DFT results

hcp Al in P6$_3$/mmc, neutral interstitial H, cell size N$_{atoms}$ = 48 / DFT (PBEsol) (remark: doubtful) / density of states within about 0.4 eV of the Fermi level 0.438 states/eV per atom